Crystal; Symmetry; System; Functional; Remark; Result
InGaZnO₄ with an amorphous structure; -; "In atom (neighbours O at 2.12, 2.13, 2.16, 2.21, 2.33 and 2.52 Å; nearest metal Zn at 3.05 Å), defect-free, melt-quenched sample 6"; r²SCAN ΔSCF; "not checked against measurements; a learned potential made the glass"; In 3d core-level shift (CLS) from the mean In binding energy in the pristine film 0.33 eV
H-Si(111) surface with each top Si atom singly terminated; -; etch step (*Si)GeH2Cl + HCl(g) → *SiH + GeH2Cl2(g) (HCl breaking the last Ge-Si back bond), cell area 1.15 nm²; HSE06-D3(BJ)//r²SCAN+rVV10 with a CCSD(T) cluster correction; not checked against measurements; "ΔE_ads prior to reaction (< 0 when bound) -0.24 eV; reaction energy from separated reactants to separated products -0.04 eV; reaction energy ΔEr (free reactants to adsorbed products, desorption excluded) -0.33 eV; desorption energy of the gas-phase product 0.30 eV"
aqueous equilibrium [In(H2O)6]³⁺ + C6H5O7³⁻ ⇌ [In(C6H5O7)(H2O)4] + 2 H2O; -; ligand, in any protonation state: citrate; PBE0-D3(BJ)/SMD//B3LYP-D4 with 12 explicit outer waters; "the same calculation in ωB97M-V/SMD missed its lab check; the method's mean absolute error on like measurements is 2.2 log units"; log10 of the complex formation constant at 25 °C 13.8
gas-phase dissociative ionization e⁻ + CF3OCF=CF2 → CF3O + C2F3⁺ + 2 e⁻; -; parent molecule: perfluoro(methyl vinyl ether); PBE0-D3(BJ)//ωB97X-D3(BJ); a ground state's spin is unsure; thermochemical threshold at 0 K 14.45 eV
β-Si₃N₄(0001) (NH₂: 6.0 nm⁻², NH: 6.0 nm⁻²); -; band of the symmetric N-H stretch of hydrogen-bonded NH2 bonded to Si (one mode per cell) at the reacting site after the step N-H* + MoCl5 → N-MoCl4* + HCl, 1.5 nm² surface cell; r²SCAN+rVV10; "such values missed their lab check in r2SCAN+rVV10; the product may have lower forms"; "ω_harm 3469 cm-1; harmonic vibrational frequency upon H-to-D isotopic substitution 2510 cm-1"
the gas-phase reaction Mn(MeCp)(CO)3 + H2O → Mn(OH)(CO)3 + MeCpH; -; -; transition-state theory on ωB97M-V//PBE0-D3(BJ); "not checked against measurements; the saddle lies below the separated products; the barrier from the reactants' complex may be much higher"; "log10 of the pseudo-first-order rate constant in s⁻¹ at 100 Pa of co-reactant and 200 °C -19.5; log10 of the pseudo-first-order rate constant in s⁻¹ at 100 Pa of co-reactant and 300 °C -15.7; log10 of the pseudo-first-order rate constant in s⁻¹ at 100 Pa of co-reactant and 400 °C -12.9"
a shorted capacitor of tetragonal (P4mm) BaTiO3 (001) between Ni-ended NiAl(001) electrodes; -; 16 cation planes thick, ending in TiO2 below and BaO above, CsCl-type NiAl strained to fit the film, abrupt single-domain model, polarized toward the top interface, planes counted from the interface that the polarization points away from; r²SCAN+rVV10; not checked against measurements; "out-of-plane polar cation–anion displacement in cation layer 7 0.14 Å; out-of-plane polar cation–anion displacement in cation layer 8 0.12 Å; out-of-plane polar cation–anion displacement in cation layer 9 0.14 Å; out-of-plane polar cation–anion displacement in cation layer 10 0.13 Å; out-of-plane polar cation–anion displacement in cation layer 11 0.14 Å; out-of-plane polar cation–anion displacement in cation layer 12 0.13 Å"
gaseous RuOCl4; -; name: tetrachlorooxoruthenium; binary-encounter-Bethe (BEB) theory on Hartree-Fock orbitals with an ωB97M-V threshold; "not checked against measurements; Hartree-Fock's electronic state may differ from DFT's"; "kiz (Maxwellian, Te = 2 eV) 2e-16 m³/s; kiz (Maxwellian, Te = 3 eV) 2.2e-15 m³/s; kiz (Maxwellian, Te = 5 eV) 1.7e-14 m³/s; kiz (Maxwellian, Te = 10 eV) 1e-13 m³/s"
Rh; Fm3̄m, #225; type A step (close-packed edge, {100}-type riser) between (111) terraces, unreconstructed, monatomic step, from vicinal (112), terrace width 6.2 Å; PBEsol; -; "E_step(unrelaxed) − E_step(relaxed) per step period 69 meV; excess broken bonds over the flat terrace per repeat unit of the step edge (bond length ≤ 3.20 Å) 2; periodicity L along the step direction 2.67 Å; ledge height 2.18 Å"
pristine TiN(100); -; reaction MoOCl4 → MoOCl3* + Cl*, surface cell area 1.16 nm²; r²SCAN+rVV10; "this method missed its lab check on barriers; other bonds change too"; transition-state level, with the zero of energy at the separated reactants -5.46 eV
gas-phase dissociative electron attachment e⁻ + iPr-fmd → (CH3)2CHNCNCH(CH3)2⁻ + H; -; parent molecule: the neutral radical of the N,N'-diisopropylformamidinato ligand; B2GP-PLYP-D3(BJ)//ωB97X-D3(BJ); not checked against measurements; thermochemical threshold at 0 K 1.71 eV
low-cristobalite SiO₂ (101) facet terminated by single silanols at 4.9/nm²; -; "C atom (in C4H12NSi; bonded to 3 H and C; one of 3 alike) of the adsorbed product of the step O-H* + SiH2(NHtBu)2 → O-SiH2(NHtBu)* + tBuNH2, adsorption density 0.61 nm⁻²"; r²SCAN ΔSCF on r²SCAN+rVV10 geometries; "its lab check passed, but had no case like this; the product may have lower forms"; C 1s core-electron binding energy (CEBE) from the adsorbate-free substrate's vacuum level on a scale anchored to one measured line 290.29 eV
O interstitial in amorphous In-Ga-O (In:Ga = 1:5); -; site that at defect charge 0 hosts a peroxo group, with two O–Ga bonds of 1.97 and 2.01 Å from one O and two of 1.92 and 2.02 Å from the other; HSE06 (relaxed in HSE06); "a learned potential made the glass; not checked against measurements, and a related check on crystals missed; the RPA puts such levels lower in energy; one site in one model"; transition level ε(0/−2) measured down from the CBM 1.30 eV
reaction Ru(cymene)(chd)* → Ru(cyclo[CH2CHCHCHCHCH])(cymene)* + H* on Ru(0001) precovered with 0.6 cymene per nm²; -; 1.59 nm² cell, chd: 1,3-cyclohexadiene, cymene: p-cymene; r²SCAN+rVV10//rev-vdW-DF2; the same calculation in rev-vdW-DF2 missed its lab check on clean surfaces' barriers; "activation energy from the adsorbed reactant 1.02 eV; coverage-induced shift of the transition-state energy from its clean-surface value, both relative to the gas phase 0.52 eV"
HfO₂:In (Pca2₁, 6.25% cation-site substitution, 1.56% of O sites vacant for charge balance); -; mechanically free, single Hf₃₀In₂O₆₃ SQS, monodomain, long axis as 1, polarization as 3, sign of P taken from the fluorite reference; PBEsol; not checked against measurements; "piezoelectric coefficient e33 -1.14 C/m2; piezoelectric coefficient e31 -1.38 C/m2; piezoelectric coefficient e32 -1.19 C/m2; piezoelectric coefficient e15 -0.14 C/m2; piezoelectric coefficient e24 0.64 C/m2"
a-TiO₂ with a surface OH coverage of 4.1 per nm²; -; "H2O adsorbed on a full inhibitor layer of trimethoxy(propyl)silane (bound by Si(nPr)(OMe)3 + H* → SiC5H13O2* + CH4O; 2.0 per nm²), surface cell area 1.46 nm²"; transition-state theory on rev-vdW-DF2//r²SCAN+rVV10; "r2SCAN+rVV10 missed its lab check on layers' densities and losses; one patch of a glass that a learned potential made; the reference surface relaxed to a lower form"; "Arrhenius parameter Ea of molecular desorption at 250 °C 0.63 eV; base-10 logarithm of the rate constant for desorption of the intact molecule in s⁻¹ at 150 °C 8.6; base-10 logarithm of the rate constant for desorption of the intact molecule in s⁻¹ at 250 °C 10.0; base-10 logarithm of the rate constant for desorption of the intact molecule in s⁻¹ at 350 °C 11.0; base-10 logarithm of the rate constant for desorption of the intact molecule in s⁻¹ at 450 °C 11.7"
alpha-Al₂O₃; R3̄c, #167; N–vacancy defect pair (N_O–v_O), charge +2, spin 1/2, about C1 symmetry, nucleus: Al with 4 O at 1.75 to 1.96 Å and 1 N at 1.86 Å, 1.86 Å from the atom with the most spin; DD-PBE0 on HSE06 geometries; the sign means little, as η is near 1; aluminum-27 nuclear quadrupole coupling eQV_zz/h 7.78 MHz
Hf(NH₂)I* + H* -> Hf(NH₂)* + HI* on Hf/N-terminated HfN (100); -; -; RPBE//rev-vdW-DF2; "the program warned about an electronic state; close to its periodic image, so may depend on the cell's size; freeing the products takes more than this barrier; probably too high; only an estimate, as no saddle converged; a reactant or product has no intact minimum"; E_act vs. separately adsorbed reactants 2.86 eV
wurtzite GaN; -; N-site F (F_N), spin-polarized, total moment 0 μB at charge state +2 and 1 μB at charge state +1; DD-r²SCAN; one charge is never the lowest (negative U); "transition level ε(+2/+1) measured from the VBM 3.11 eV; transition level ε(+2/+1) measured down from the CBM 0.58 eV"
gas-phase reaction PCl2(OH) → PCl2 + OH; -; -; ωB97M(2)//PBE0-D3(BJ); not checked against measurements; bond dissociation enthalpy, ΔH_298 410.7 kJ/mol
InP; F4̄3m, #216; P vacancy at the antiphase boundary on (110), after a lateral shift from the ideal structure, charge state +1; HSE06 on r²SCAN geometries; not checked against measurements; ΔE_seg (site adjacent to the fault plane, nearest position, negative = segregation favored) -0.607 eV
reaction Ir(C2H4)2(acac)* → Ir(C2H4)(acac)* + C2H4* on Ir(211); -; acac: acetylacetonate; harmonic transition-state theory on r²SCAN+rVV10//rev-vdW-DF2; "the same calculation in rev-vdW-DF2 missed its lab check on barriers; it probably has a faster way to split; DFT didn't follow the whole path"; "log10 k_fwd (s⁻¹) at 200 °C 9.9; log10 k_fwd (s⁻¹) at 300 °C 10.5; log10 k_fwd (s⁻¹) at 400 °C 11.0; log10(k_rev/s⁻¹) at 300 °C, per site at unit coverages -13.0; log10 γ at 300 °C, γ = reaction probability per gas-surface collision 0.0"
amorphous SiBCN with 8% H (modelled as Si28B24N54C8H10); -; one NH3 molecule, at one cell's bottleneck, centred 1.35 Å from the nearest atom of the undisturbed glass, closest contact N to H 1.63 Å; rev-vdW-DF2 on r²SCAN+rVV10 geometries; "not checked against measurements; the glass is a bond-switching model; for the intact gas, which may also react with the glass; the gas only turns or shifts at the saddle; the barrier is only a lower bound for its path; a lower path may be missing"; "gas permeation barrier, taken as the maximum insertion energy along the easiest path through the glass with respect to the free gas 0.67 eV; ETS − E_min for diffusion (TS: highest point of the easiest path through the glass, min: lowest-energy site) 2.37 eV"
zinc-blende GaP; F-43m; interstitial Al, in the lowest form on its migration path; HSE06; "a rival form or path lies close; not checked against measurements"; "lowest diagonal component of the elastic dipole tensor in its principal axes, for charge state +1 and a Fermi level at the valence band edge (positive if it swells the crystal) 8.6 eV; middle principal elastic dipole moment at charge +1, Fermi level at VBM (sign convention: positive expands the crystal) 11.0 eV; highest elastic dipole principal value for the defect with charge +1, Fermi level at the top of the valence band (expansion positive) 11.0 eV"